r2SCAN run on ZnSe (F-43m) at 6.25% Al occupancy of the Zn site (1.4×10²¹ Al atoms per cm³), periodic array of neutral dopants, at the undoped r2SCAN lattice, no spin-orbit coupling (remark: the same calculation in HSE06 missed its lab check) finished: computed change in Eg on adding as many electrons to the undoped host in jellium = -0.029 eV
LAK on r2SCAN geometries run on GaSb (F-43m) at 6.25% Zn occupancy of the Ga site (1.1×10²¹ Zn atoms per cm³), periodic array of neutral dopants, at the undoped r2SCAN+rVV10 lattice, no spin-orbit coupling (remark: the same calculation in HSE06 missed its lab check) finished: computed Δ(EC − EV) of the pristine host with the same density p of jellium-compensated holes = -0.010 eV, shift of the absorption edge to higher energy in the dopant-free host with the same number of holes in jellium = 0.694 eV, optical effective mass m*_opt of the dopant-free host with as many holes and a uniform neutralizing background = 0.356 mₑ, unscreened Drude plasma frequency of the pure host with equivalent jellium-compensated hole doping = 2.06 eV
HSE06 on r2SCAN geometries run on ZnTe (F-43m) at 6.25% N occupancy of the Te site (1.1×10²¹ N atoms per cm³), periodic array of neutral dopants, at the undoped r2SCAN+rVV10 lattice, no spin-orbit coupling (remark: this method missed its lab check) finished: computed Δ(EC − EV) of the pristine host with the same density p of jellium-compensated holes = -0.010 eV, shift of the absorption edge to higher energy in the dopant-free host with the same number of holes in jellium = 0.460 eV, optical effective mass m*_opt of the dopant-free host with as many holes and a uniform neutralizing background = 0.533 mₑ, unscreened Drude plasma frequency of the pure host with equivalent jellium-compensated hole doping = 1.70 eV
LAK on r2SCAN geometries run on In2O3 (Ia-3) with I on 4.17% of the O sites (1.9×10²¹ cm⁻³), periodic array of neutral dopants, at the undoped r2SCAN lattice, no spin-orbit coupling (remark: the same calculation in HSE06 missed its lab check) finished: computed change in Eg on adding as many electrons to the undoped host in jellium = -0.014 eV, shift of the absorption edge to higher energy in the dopant-free host with the same number of extra electrons in jellium = 1.671 eV, optical effective mass of the undoped host with the same number of electrons added in a jellium background = 0.462 mₑ, bare free-carrier plasmon energy of the impurity-free host with the same number of added electrons in jellium = 2.39 eV
LAK on r2SCAN geometries run on Pmc2₁ MgZnO₂ with an H-for-O substitution level of 1.56% (6.6×10²⁰ cm⁻³), ordered alloy, periodic array of neutral dopants, site beside 2 Mg and 2 Zn, at the undoped r2SCAN lattice, site symmetry m, no spin-orbit coupling (remark: the same calculation in HSE06 missed its lab check; another form is close in energy, and other methods may prefer it) finished: computed change in Eg on adding as many electrons to the undoped host in jellium = -0.004 eV, shift of the absorption edge to higher energy in the dopant-free host with the same number of extra electrons in jellium = 0.742 eV, optical effective mass of the undoped host with the same number of electrons added in a jellium background = 0.440 mₑ, bare free-carrier plasmon energy of the impurity-free host with the same number of added electrons in jellium = 1.44 eV
r2SCAN run on Zn2SnO4 (P4122) with Cl on 3.12% of the O sites (1.5×10²¹ cm⁻³), periodic array of neutral dopants, site beside 3 Zn and 1 Sn, at the undoped r2SCAN lattice, site symmetry 1, no spin-orbit coupling (remark: the same calculation in HSE06 missed its lab check) finished: computed change in Eg on adding as many electrons to the undoped host in jellium = -0.021 eV, shift of the absorption edge to higher energy in the dopant-free host with the same number of extra electrons in jellium = 1.362 eV, optical effective mass of the undoped host with the same number of electrons added in a jellium background = 0.469 mₑ, bare free-carrier plasmon energy of the impurity-free host with the same number of added electrons in jellium = 2.13 eV
TASK on r2SCAN geometries run on InN (P63mc) with Se on 1.39% of the N sites (4.5×10²⁰ cm⁻³), periodic array of neutral dopants, at the undoped r2SCAN lattice, no spin-orbit coupling (remark: the same calculation in HSE06 missed its lab check) finished: computed change in Eg on adding as many electrons to the undoped host in jellium = -0.024 eV, shift of the absorption edge to higher energy in the dopant-free host with the same number of extra electrons in jellium = 1.263 eV, optical effective mass of the undoped host with the same number of electrons added in a jellium background = 0.307 mₑ, bare free-carrier plasmon energy of the impurity-free host with the same number of added electrons in jellium = 1.41 eV
TASK on r2SCAN geometries run on bulk CdTe (F-43m) in which 6.25% of the cadmium sites are occupied by aluminum (impurity density 9.0×10²⁰ cm⁻³), periodic array of neutral dopants, at the undoped r2SCAN+rVV10 lattice, no spin-orbit coupling (remark: the same calculation in HSE06 missed its lab check) finished: computed change in Eg on adding as many electrons to the undoped host in jellium = -0.057 eV
TASK on r2SCAN geometries run on O-site-doped InGaZnO₄ (R3m, Br/(Br + O) = 1.56 at.%, N_Br = 7.7×10²⁰ cm⁻³), crystal with Ga and Zn in separate layers, periodic array of neutral dopants, site beside 1 Ga and 3 Zn, at the undoped r2SCAN lattice, no spin-orbit coupling (remark: the same calculation in HSE06 missed its lab check) finished: computed change in Eg on adding as many electrons to the undoped host in jellium = -0.023 eV, shift of the absorption edge to higher energy in the dopant-free host with the same number of extra electrons in jellium = 0.906 eV, optical effective mass of the undoped host with the same number of electrons added in a jellium background = 0.399 mₑ, bare free-carrier plasmon energy of the impurity-free host with the same number of added electrons in jellium = 1.63 eV
r2SCAN run on cubic BN (F-43m) doped with S on 6.25% of the N sites (5.3×10²¹ cm⁻³), periodic array of neutral dopants, at the undoped r2SCAN lattice, no spin-orbit coupling (remark: the same calculation in HSE06 missed its lab check) finished: computed change in Eg on adding as many electrons to the undoped host in jellium = -0.047 eV, optical effective mass of the undoped host with the same number of electrons added in a jellium background = 0.478 mₑ, bare free-carrier plasmon energy of the impurity-free host with the same number of added electrons in jellium = 3.91 eV
LAK on r2SCAN+rVV10 geometries run on HfS₂ (P-3m1) with 2.08% of the S sites occupied by Cl (6.2×10²⁰ cm⁻³), bulk layered crystal, periodic array of neutral dopants, at the undoped r2SCAN+rVV10 lattice, no spin-orbit coupling (remark: the same calculation in HSE06 missed its lab check) finished: computed change in Eg on adding as many electrons to the undoped host in jellium = 0.013 eV, optical effective mass of the undoped host with the same number of electrons added in a jellium background = 0.730 mₑ, bare free-carrier plasmon energy of the impurity-free host with the same number of added electrons in jellium = 1.08 eV
r2SCAN on r2SCAN+rVV10 geometries run on 2H-MoTe2 (P63/mmc) with As on 1% of the Te sites (2.6×10²⁰ cm⁻³), bulk layered crystal, periodic array of neutral dopants, at the undoped r2SCAN+rVV10 lattice, no spin-orbit coupling (remark: the same calculation in HSE06 missed its lab check) finished: computed Δ(EC − EV) of the pristine host with the same density p of jellium-compensated holes = 0.003 eV